Simulation summary

According to LDA+U, PtZrSnSe6 in P312 has a calculated minimum direct band gap of 0.675 eV. At the r2SCAN meta-GGA level, In2MnZnF6 in Fm-3m (-3% uniaxial strain along [110]) shows a V/N of 14.4 Å³ per atom. According to r2SCAN meta-GGA, Ti6VCrMn8 in I4/mmm has a V/N of 12.5 Å³ per atom. At the DFT (PBEsol) level, TiNi4Au in F-43m (at 10 GPa) shows a V/N of 11.6 Å³ per atom. At the PET-OMat-S (machine-learned potential) level, La2CoSiGe in Cm ([100] axis strained uniaxially by -2.4%) shows a strain energy of 3.403 meV per atom and an applied uniaxial stress (σ > 0 for tension) of -1.981 GPa. According to rev-vdW-DF2, Sr4Au3Sb in I4/mmm (+2% isotropic strain within the (001) plane) has a calculated band gap of 0.00 eV. According to BLYP+D3, K3Rb3H4Cl2 in C2 has a calculated minimum direct band gap of 3.846 eV. At the optB88-vdW level, C3H6N10O3 in P1 (at 4 gigapascals) shows a directional harmonic mean hole mass ⟨1/mh*⟩⁻¹ of 1.799 m_e.